Computed values

[r2SCAN meta-GGA] Al1 Fe1 Tb1 (Amm2, orthorhombic) (remark: 4f levels left out): calculated VBM–CBM gap = 0.00 eV
[r2SCAN+U] As1 Co1 O6 Pt1 (P312, trigonal), temperature: 300: phonon thermal conductivity κph in the direction where it is highest, from the Boltzmann equation with r2SCAN+U at 300 K = 26.07 W/(m·K), r2SCAN+U BTE mean phonon thermal conductivity at 300 K neglecting phonon-isotope scattering = 26.19 W/(m·K), r2SCAN+U BTE 4ph share of heat-carrying phonon scattering at T = 300 K = 1.5 %, phonon mean free path at 50% cumulative lattice thermal conductivity at 300 K (BTE, r2SCAN+U) = 94.4 nm, lattice thermal conductivity along the a axis at 300 K from the Boltzmann transport equation with r2SCAN+U = 26.07 W/(m·K), b-axis lattice thermal conductivity κl at T = 300 K from Boltzmann transport theory at the r²SCAN+U level = 26.07 W/(m·K)
[G0W0@r2SCAN] CaSb4Te7 (P-3m1), start: r²SCAN: smallest direct quasiparticle gap from G0W0 on top of r2SCAN = 0.65 eV, minimum direct gap minus fundamental gap from G0W0 on top of r2SCAN = 0.00 eV
[r2SCAN+DMFT at 600 K with a fixed double counting] Co4 Mn3 Si1 (I4/mmm, tetragonal): change in resistivity ρ on lowering the assumed scattering rate from Γ to Γ/10 = 6 %, DMFT power factor in the paramagnetic state at 600 K = 0.7 μW/(cm K²), paramagnetic DMFT electronic thermal conductivity at 600 K = 9.1 W/(m·K)
[HSE06+D3] Ba5Ti2N6 (P-1): magnetic moment = 0.00 Bohr magnetons per atom
[r2SCAN meta-GGA] Co1 Ge2 Tm1 (Cmcm, orthorhombic), (111) face, NM calculation: work function φ = 4.04 eV
[r2SCAN meta-GGA] LiMgAg3 (P21/m), (010) surface: work function φ = 4.02 eV
[r2SCAN meta-GGA] Cu2 Pt1 Sc1 (Pmmn, orthorhombic): bulk modulus B = 143 GPa